{"compound": "Cd1 Hf1 O5 Si1", "space_group": "C2/c, No. 15", "method": "TASK", "mean electron effective mass [electron masses]": 0.51}
{"compound": "andalusite (Al2SiO5)", "method": "PBEsol", "hole mass (harmonic mean over directions) [m_e]": 3.055}
{"compound": "InB6Sb7", "space_group": "R3", "method": "SevenNet-0+D3(BJ) (machine-learned potential)", "bulk modulus [GPa]": 104}
{"compound": "2H-niobium disulphide", "system": "uniaxial strain ∥ [1-100]: -0.75%", "method": "LDA", "density of states within about 0.2 eV of the Fermi level [states/eV per atom]": 0.852, "energy relative to the unstrained cell [meV/atom]": 0.456, "uniaxial stress, positive in tension [GPa]": -1.327}
{"compound": "Ir2SbAsS2", "space_group": "P21", "method": "DSH", "calculated band gap [eV]": 1.98}
{"compound": "p-chloranil (C6Cl4O2)", "system": "biaxially strained by +4.5% in the (001) plane, cell otherwise fixed", "method": "rVV10", "energy relative to the unstrained cell [meV/atom]": 4.982, "mean in-plane stress, positive in tension [GPa]": 0.887}
{"compound": "NbGe2 (niobium digermanide)", "space_group": "I4/mmm, No. 139", "method": "HSE06", "density of states within about 0.2 eV of the Fermi level [states/eV per atom]": 0.252, "mean Fermi velocity [10⁵ m/s]": 8.433}
{"compound": "Ga1 In1 S3", "space_group": "Cmc2_1, No. 36", "system": "uniaxial strain ∥ [001]: -1%", "method": "r²SCAN+D3(BJ)", "hole mass (harmonic mean over directions) [m_e]": 0.811, "energy relative to the unstrained cell [meV/atom]": 0.870, "uniaxial stress, positive in tension [GPa]": -1.201}
{"compound": "Hf1 S3 Sn1 Te1", "space_group": "P3m1, No. 156", "method": "HSE06", "density of states within about 0.2 eV of the Fermi level [states/eV per atom]": 0.140}
{"compound": "ordered Hf0.8Ti0.2SeTe", "space_group": "P3m1, No. 156", "system": "uniaxial strain ∥ [1-100]: -0.75%", "method": "r²SCAN+rVV10", "density of states within about 0.4 eV of the Fermi level [states/eV per atom]": 0.262, "energy relative to the unstrained cell [meV/atom]": 0.393, "uniaxial stress, positive in tension [GPa]": -0.614}
{"compound": "Ga1 Ge1 Mn1", "space_group": "P4/nmm, No. 129", "system": "biaxial ε∥ = -2%, (001) plane", "measured": "unstrained Ga1 Ge1 Mn1 (Cu2Sb type, P4/nmm): ordered moment = 1.66 μB (for Mn, M(I) site)", "method": "r²SCAN", "density of states within about 0.2 eV of the Fermi level [states/eV per atom]": 0.340, "spin polarisation near the Fermi level [%]": 52.03, "largest spin moment on one atom [μB]": 2.507}
{"compound": "Ir7 Ni5", "space_group": "Pmm2, No. 25", "method": "HSE06", "remark": "doubtful: it includes the strain energy of another functional's geometry", "formation energy [eV per atom]": 0.14}